Within rSCAN, Sb4Se2STe3 [Cm] is found to have a N(E) within ~0.4 eV of E_F of 0.277 states/eV per atom.
Within SevenNet-l3i5 (machine-learned potential), a neutral vacancy on the S sublattice (VS) in hexagonal Nb3CrS6 [P6_322] (supercell size: 40 atoms, reference: pure elements) is found to have a formation enthalpy of 2.85 eV.
The (11-20) surface of InGaN2 [P3m1] (5.0 Å film) was studied in WC, where its electron affinity (EA) equals 4.56 eV.
Within LDA, Fe replacing Ti (FeTi) (site 1 of 4) in monoclinic Ti4Hf2C3N3 [Cm] (12.5% Fe-doped) is found to have a N(E) within ~0.4 eV of E_F of 0.360 states/eV per atom.